Simulation summary

C6N3S2F8 (P-1) | HSE06 | calculated band gap 1.31 eV